Relaxed structures from a DFT study of the gas-phase silylation PtCl2(CO)2 + Si2Cl6 → Pt(SiCl3)Cl(CO)2 + SiCl4

They can include metastable forms and fragments. Learned potentials proposed many of the starting structures.

The reactants' complex (2 C, 8 Cl, 2 O, 1 Pt and 2 Si atoms, singlet), relaxed in ωB97X-D3(BJ):
15
pbc="F F F"
Pt -0.351 -0.457 -2.452
C -1.921 -0.979 -1.505
O -2.842 -1.324 -0.952
C -0.631 1.43 -2.428
O -0.77 2.55 -2.452
Cl 0.086 -2.696 -2.596
Cl 1.565 0.042 -3.593
Cl 0.941 2.621 3.001
Si 0.529 1.24 1.581
Cl -1.397 1.501 0.946
Cl 1.775 1.461 0
Si 0.719 -0.893 2.435
Cl 2.596 -1.175 3.134
Cl -0.623 -1.119 3.937
Cl 0.325 -2.203 0.944
